Computed values

At the ωB97M-V without VV10//ωB97X-D3(BJ) level, gaseous CrO2F2 (name: difluorodioxochromium) (remark: not checked against measurements) shows a mean static electronic polarizability of 5.68 Å³.